Computed values

1. O vacancy with 2 added H atoms near the amorphous Al$_2$O$_3$/bixbyite In$_2$O$_3$(001) interface, 1.9 Å into the a-Al$_2$O$_3$ from interface 1: DFT-r2SCAN (remark: one site in one model; includes a wider rearrangement of the stack; a lower structure may be missing; the passivant doesn't stay bonded at the defect; not checked against measurements) binding energy (positive if bound) relative to 2 separate atoms of interstitial H 4.9 Å into the amorphous Al2O3 (Fermi level at the VBM of bixbyite In2O3) -0.46 eV, binding energy (positive if bound) relative to 2 separate atoms of interstitial H 4.9 Å into the amorphous Al2O3 (Fermi level at mid-gap of bixbyite In2O3) -0.46 eV, binding energy (positive if bound) relative to 2 separate atoms of interstitial H 4.9 Å into the amorphous Al2O3 (Fermi level at the CBM of bixbyite In2O3) -0.46 eV